First-principles data

compound & space group & case & method & theoretical band gap [eV] & measured \\
\hline
Nb11Mo & Cmmm & - & HSE12s & 0.00 & - \\
Ba2ZnMoO6 & Fm-3m & - & DD-RSH-CAM & 4.57 & - \\
Mn2IrCo2PdGa2 & P-4m2 & at 4 GPa & DFT (LDA) & 0.00 & - \\
ZnAl4As4Te & R3m & - & DFT-HSE06 & 1.86 & - \\
wurtzite CdO & No. 186 & +1% [11-20] uniaxial strain & DFT-HSE06 & 1.11 & CdO (Fm-3m): optical gap = 2.29 eV (polycrystal, direct, Burstein-shifted, electron concentration 0.9 to 1.6e20 cm-3, photocurrent quantum yield spectra) \\
hexagonal BrHOSr & No. 186 & - & PBEsol+D3 & 4.38 & - \\
Ca2LaInS4 & Imma & Imma order with 62% unlike pairs & TM & 0.00 & - \\
CuIn6Sb2 & P-62m & P-62m order with 50% unlike pairs & DFT-PBEsol & 0.00 & - \\